Simulation summary

* TaHf4C5 in No. 87: PET-OMat-S (machine-learned potential) C44 161.9 GPa, νH 0.205, aggregate compressional wave velocity VP 6.138 km s⁻¹, speed of sound (shear waves, polycrystal) 3.737 km s⁻¹, θD from elastic constants 533.5 K